Computed values

formula & symmetry & functional & reciprocal of the direction-averaged inverse hole effective mass [mₑ] & Voigt–Reuss–Hill shear modulus [GPa] & E_VRH [GPa] & highest Γ-point phonon frequency of the simulation cell [cm⁻¹] & energy relative to the Pm ordering [meV per atom] & isotropic Poisson ratio (VRH) \\
\hline
Ge2SSe & P1 & rVV10 & 0.509 & 16.31 & 41.22 & 280.0 & 0.010 & 0.264 \\